Computed values

At the HISS level, vanadium tetraphosphide (VP4) in C2/c (biaxially strained by -2.4% in the (100) plane) shows a lowest optical phonon frequency at Γ (imaginary shown as negative) of -115.5 cm⁻¹.

At the sX-LDA level, InAl3B2As6 in P3m1 shows a calculated bandgap energy of 0.00 eV.

According to PBEsol, K2ScTlI6 in R3 (remark: without LO-TO splitting) has a highest-frequency Γ mode without LO–TO splitting of 191 cm⁻¹.

At the LDA level, Pt5ZnSe in P4/mmm shows an electronic DOS in a window of about ±0.2 eV centered on the Fermi energy of 0.455 states/eV per atom.

According to PBEsol, Ag3TaSSe3 in R3m has a heat of formation of -0.41 eV atom⁻¹.

At the AM05 level, Al3PAs2 in P3m1 shows a heat of formation of -0.43 eV atom⁻¹.

According to r2SCAN+SOC, RhPtSi in F-43m has a calculated bandgap energy of 0.00 eV.

According to PBEsol, NiSnSb in F-43m has an electronic DOS in a window of about ±0.2 eV centered on the Fermi energy of 0.625 states/eV per atom, an average v_F of 6.672 10⁵ m/s, a second-order elastic constant C11 of 151.7 GPa, a second-order elastic constant C12 of 65.48 GPa and a second-order elastic constant C44 of -6.58 GPa.